First-principles data

We ran r2SCAN on r2SCAN+rVV10 geometries on a surface Ti atom (bonded to 5 N, and to C of the adsorbate; 0.1 Å below the adsorbate-free surface's top heavy atom; one of 2 alike) beside the adsorbed product of the step RuCp2 → Ru(C5H5)* + C5H5* on clean (100) surface of TiN (adsorbed at an areal density of 0.86/nm²) (remark: the product may have lower forms) and found that its ground-state QTAIM charge of Ti is 1.84 e and its Q<sub>Bader</sub> of Ti (final state, incl. core-hole charge) is 1.47 e. When a surface Ti atom (bonded to 8 Si, and to C of the adsorbate; level with the adsorbate-free surface's top heavy atom) beside intact adsorbed C2H6 on clean C54-TiSi<sub>2</sub>(001) (adsorbed at an areal density of 0.64/nm²) is calculated with r2SCAN on r2SCAN+rVV10 geometries (remark: the thin slab distorts; the surface is metastable, as it has a lower form), the ground-state QTAIM charge of Ti is 1.25 e and the Q<sub>Bader</sub> of Ti (final state, incl. core-hole charge) is 0.85 e. We ran r2SCAN on r2SCAN+rVV10 geometries on a surface Ti atom (bonded to 6 O; 1.5 Å below the adsorbate-free surface's top heavy atom) beside the adsorbed product of the step O-H* + MoO2Cl2 → O-MoO2Cl* + HCl on hydroxylated (001) face of anatase-phase TiO<sub>2</sub> bearing 4.7 terminal OH groups per square nanometer (adsorbed at an areal density of 0.78/nm²) (remark: the real surface's full reconstruction is left out; the product may have lower forms) and found that its ground-state QTAIM charge of Ti is 2.32 e and its Q<sub>Bader</sub> of Ti (final state, incl. core-hole charge) is 2.11 e.